Calculated properties

zinc-blende GaSb in F-43m, vacancy on Sb's site, charge +3 by DFT-PBEsol (remark: a lower structure may have been missed; this charge state may not be the stable one) => radial distance r from the vacancy site to each of the 4 nearest Ga atoms 3.20 Å